According to r2SCAN, Sc₂Zn₃Ga (Fmmm, no. 69) has a mean Bader atomic volume of scandium of 11.9 Å^3, a mean Bader atomic volume of zinc of 19.1 Å^3 and a mean Bader atomic volume of gallium of 21.8 Å^3.

According to r2SCAN+rVV10, C20H17GeN (P-1) has a mean Bader atomic volume of nitrogen of 22.8 Å^3, a mean Bader atomic volume of hydrogen of 6.6 Å^3, a mean Bader atomic volume of germanium of 12.1 Å^3 and a mean Bader atomic volume of carbon of 11.6 Å^3.

At the r2SCAN level, Y3Pt3Ga8 (C2/m) shows a mean Bader atomic volume of yttrium of 15.2 Å^3, a mean Bader atomic volume of platinum of 24.7 Å^3 and a mean Bader atomic volume of gallium of 16.6 Å^3.

According to r2SCAN+rVV10, Ca₃Se₂S (P3̄m1, no. 164) has a mean Bader atomic volume of calcium of 13.6 Å^3, a mean Bader atomic volume of selenium of 37.0 Å^3 and a mean Bader atomic volume of sulfur of 33.8 Å^3.